First-principles data

Cd2 K2 S1 Se1 Te1 (Cm) (-1.5% biaxial strain in the (001) plane) was studied in DFT-PBEsol, where its energy relative to the unstrained structure equals 1.709 meV atom⁻¹ and its average in-plane normal stress (+ tensile, − compressive) equals -0.514 GPa.

Lu1 O4 Ta1 (Cmc21) (+3% uniaxial strain along [001]) was studied in PET-MAD-S 1.6+D3(BJ) (machine-learned potential), where its energy relative to the unstrained structure equals 7.249 meV atom⁻¹ and its σ_uniaxial (tensile > 0) equals 6.081 GPa.

Cu5 Si1 Sn1 (P4/mmm) (-3% uniaxial strain along [110]) was studied in PET-OMat-S (machine-learned potential), where its energy relative to the unstrained structure equals 2.777 meV atom⁻¹ and its σ_uniaxial (tensile > 0) equals -2.211 GPa.

Ge4 Ni1 Pd2 Pt1 (Pm) (+4.5% uniaxial strain along [001]) was studied in PET-OMat-S (machine-learned potential), where its energy relative to the unstrained structure equals 8.845 meV atom⁻¹ and its σ_uniaxial (tensile > 0) equals 3.935 GPa.

Within PET-OMat-S+D3(BJ) (machine-learned potential), wurtzite ZnO (P63mc) (+2.4% biaxial strain in the (10-10) plane) is found to have an energy relative to the unstrained structure of 7.925 meV atom⁻¹ and an average in-plane normal stress (+ tensile, − compressive) of 4.329 GPa.

Within DFT-PBEsol, Ag4Zn2SnSiO8 (P1) (-2.4% biaxial strain in the (100) plane) is found to have an energy relative to the unstrained structure of 6.316 meV atom⁻¹ and an average in-plane normal stress (+ tensile, − compressive) of -2.837 GPa.

Hf1 O14 Y4 Zr3 (R-3m) (+3% biaxial strain in the (0001) plane) was studied in PET-OMat-S (machine-learned potential), where its energy relative to the unstrained structure equals 20.71 meV atom⁻¹ and its average in-plane normal stress (+ tensile, − compressive) equals 7.899 GPa.

Ca1 O10 Sr1 Ti4 (P1) (-1% biaxial strain in the (100) plane) was studied in PET-MAD-S 1.6 (machine-learned potential), where its energy relative to the unstrained structure equals 1.600 meV atom⁻¹ and its average in-plane normal stress (+ tensile, − compressive) equals -1.918 GPa.

Within DFT-r2SCAN, monoclinic AlNbO4 (C2/m) (+4.5% shear strain between [100] and [010]) is found to have an energy relative to the unstrained structure of 4.765 meV atom⁻¹ and a shearing stress of 2.895 GPa.

K1 Li1 O2 Zn1 (C2/m) (+3.6% uniaxial strain along [001]) was studied in SevenNet-l3i5 (machine-learned potential), where its energy relative to the unstrained structure equals 4.833 meV atom⁻¹ and its σ_uniaxial (tensile > 0) equals 3.138 GPa.

Within DFT-r2SCAN, As5 B2 In3 (Imm2) (+3% biaxial strain in the (100) plane) is found to have an energy relative to the unstrained structure of 21.01 meV atom⁻¹ and an average in-plane normal stress (+ tensile, − compressive) of 5.026 GPa.

Within DFT-PBEsol, Cu1 Ga4 Ir3 La2 (P-4m2) (-1% biaxial strain in the (110) plane) (remark: doubtful) is found to have an energy relative to the unstrained structure of 1.085 meV atom⁻¹.

Within PET-OMat-S (machine-learned potential), NaCl-type GaTe (+1% uniaxial strain along [110], other dimensions held) is found to have an energy relative to the unstrained structure of 0.452 meV atom⁻¹ and a σ_uniaxial (tensile > 0) of 0.568 GPa.

Within MACE-MPA-0 (machine-learned potential), Ge2 Pt3 Si1 Ti3 (Imm2) (-0.8% biaxial strain in the (001) plane) is found to have an energy relative to the unstrained structure of 1.413 meV atom⁻¹ and an average in-plane normal stress (+ tensile, − compressive) of -1.603 GPa.

Within MACE-MPA-0 (machine-learned potential), F2 O6 Sc1 Se2 Y1 (Pm) (+0.8% biaxial strain in the (010) plane) is found to have an energy relative to the unstrained structure of 0.938 meV atom⁻¹ and an average in-plane normal stress (+ tensile, − compressive) of 1.132 GPa.

Within GFN1-xTB (tight binding), Al1 As1 In3 P3 (P3m1) (-0.75% biaxial strain in the (0001) plane) is found to have an energy relative to the unstrained structure of 1.035 meV atom⁻¹ and an average in-plane normal stress (+ tensile, − compressive) of -0.884 GPa.

RbIrSbO6 (P312) (+1.8% shear strain between [11-20] and [0001]) was studied in DFT-PBEsol (remark: doubtful), where its energy relative to the unstrained structure equals 0.211 meV atom⁻¹ and its shearing stress equals 0.213 GPa.

Mn5Fe2Ni7 (P4/mmm) (+1.2% biaxial strain in the (001) plane) was studied in MEAM (force field), where its energy relative to the unstrained structure equals 0.935 meV atom⁻¹ and its average in-plane normal stress (+ tensile, − compressive) equals 1.121 GPa.

Pt2 S8 Sn1 Ti1 (C2/m) (+1.6% uniaxial strain along [001]) was studied in DFT-PBEsol, where its energy relative to the unstrained structure equals 1.006 meV atom⁻¹ and its σ_uniaxial (tensile > 0) equals 1.063 GPa.

Mn13Fe3 (Amm2) (+2.4% biaxial strain in the (100) plane) was studied in MEAM (force field), where its energy relative to the unstrained structure equals 3.992 meV atom⁻¹ and its average in-plane normal stress (+ tensile, − compressive) equals 1.885 GPa.

Within DFT-PBEsol, Br1 Cs1 O6 Pd1 (P312) (+0.75% biaxial strain in the (11-20) plane) is found to have an energy relative to the unstrained structure of 0.475 meV atom⁻¹ and an average in-plane normal stress (+ tensile, − compressive) of 0.718 GPa.

Cd1 N2 Si1 (I-42d) (+1.2% biaxial strain in the (001) plane) was studied in PET-MAD-S 1.6 (machine-learned potential), where its energy relative to the unstrained structure equals 2.406 meV atom⁻¹ and its average in-plane normal stress (+ tensile, − compressive) equals 2.679 GPa.

Ag7 Ga2 (P-3m1) (+2% uniaxial strain along [0001]) was studied in r2SCAN-L (remark: doubtful), where its energy relative to the unstrained structure equals 2.387 meV atom⁻¹.

Within DFT-r2SCAN, Cr4Fe2AlGa (Pmmn) (-1% biaxial strain in the (010) plane) (remark: doubtful) is found to have an energy relative to the unstrained structure of 3.586 meV atom⁻¹.

Within PET-OMAD-S+D3(BJ) (machine-learned potential), C7H6FN3O4S2 (P1) (+1.2% biaxial strain in the (001) plane) is found to have an energy relative to the unstrained structure of 0.273 meV atom⁻¹ and an average in-plane normal stress (+ tensile, − compressive) of 0.303 GPa.

Within mBEEF, Al3 As5 B1 In1 (R3m) (+1.5% shear strain between [11-20] and [1-100]) (remark: doubtful: the k-mesh, or the interpolation on it, may be too coarse) is found to have an energy relative to the unstrained structure of 0.566 meV atom⁻¹ and a shearing stress of 0.600 GPa.

Within DFT-HSE06, Si1 Sn1 (P-3m1) (+2% uniaxial strain along [11-20]) is found to have an energy relative to the unstrained structure of 3.779 meV atom⁻¹ and a σ_uniaxial (tensile > 0) of 2.237 GPa.

Ag1 Au3 In2 Sn3 (P3m1) (+2.25% shear strain between [11-20] and [0001]) was studied in DFT-HSE06, where its energy relative to the unstrained structure equals 0.439 meV atom⁻¹ and its shearing stress equals 0.341 GPa.

hexagonal CrSi2 (-0.75% biaxial strain in the (0001) plane) was studied in DFT-PBEsol, where its energy relative to the unstrained structure equals 1.900 meV atom⁻¹ and its average in-plane normal stress (+ tensile, − compressive) equals -3.530 GPa.

Within PET-MAD-S 1.6 (machine-learned potential), Cl6 Cs1 Hg1 Tl1 (P312) (+3% uniaxial strain along [11-20]) is found to have an energy relative to the unstrained structure of 0.937 meV atom⁻¹ and a σ_uniaxial (tensile > 0) of 0.284 GPa.

Ca2 Cl6 Pb1 (P-31m) (+0.75% biaxial strain in the (0001) plane) was studied in rev-vdW-DF2, where its energy relative to the unstrained structure equals 0.403 meV atom⁻¹ and its average in-plane normal stress (+ tensile, − compressive) equals 0.360 GPa.

Ba1 Cu2 Se2 (Pnma) (+3% biaxial strain in the (001) plane, other dimensions held) was studied in DFT (LDA), where its energy relative to the unstrained structure equals 17.24 meV atom⁻¹ and its average in-plane normal stress (+ tensile, − compressive) equals 4.268 GPa.